PBE predicts that the ordered Sr0.5Ca0.5Br2 (11-20) surface in R-3m, no. 166 (5.2 Å thick film) has a mean distance to the nearest neighbour of 2.926 Å, a distance between the film's outermost nuclei of 3.034 Å and a shortest distance between two atoms of 2.862 Å.
HSE06 gives Cu2AlGaS4 in I-4, no. 82 a computed widest gap near the Fermi level of 2.610 eV and a computed gap between filled and empty levels of 2.610 eV.
vdW-DF-C09 predicts that YAl3PN3 in Cm has an energy of formation of -1.39 eV/atom.
PBEsol gives the (100) surface of monoclinic CoGe in C2/m (11.4 Å film) a surface energy of 2.02 J/m2.